DFT results

At the DFT-PBEsol level, Nb4InC3 in P63/mmc, no. 194 (ε = +1.6% along [0001], all other strain components zero) shows an electronic DOS in a window of about ±0.4 eV centered on the Fermi energy of 0.273 states/eV per atom, a ΔE vs. the undeformed cell of 3.724 meV per atom and a uniaxial stress σ (positive in tension) of 5.605 GPa.
According to DFT-r2SCAN, BaAg2Se2 in I4/mmm, no. 139 (under biaxial strain of +2% in the (001) plane) has a volume per atom of 25.6 Å3/atom.
According to SevenNet-l3i5 (machine-learned potential), Ba2ZrTiO6 in Fm-3m, no. 225 has a volume per atom of 14.2 Å3/atom.
According to PBE0, Ba2PbTiO6 in Fm-3m, no. 225 has a calculated direct band gap of 3.720 eV.
At the DFT-PBE level, Sn2ZrTiO6 in Pmm2, no. 25 (uniaxial strain ∥ [001]: +3%) shows a volume per atom of 14.7 Å3/atom.
At the DFT-PBE level, ZrRuSi in P-62m, no. 189 shows an electronic DOS in a window of about ±0.2 eV centered on the Fermi energy of 0.465 states/eV per atom.
According to MACE-MPA-0 (machine-learned potential), IrPdGeSi in Pm, no. 6 (under biaxial strain of -1.2% in the (100) plane) has a ΔE vs. the undeformed cell of 3.902 meV per atom and an average in-plane stress (tensile positive) of -3.433 GPa.
According to DFT-PBE, HgSnS2 in P-6m2, no. 187 (remark: doubtful: it includes the strain energy of another functional's geometry) has a formation enthalpy of -0.11 eV per atom.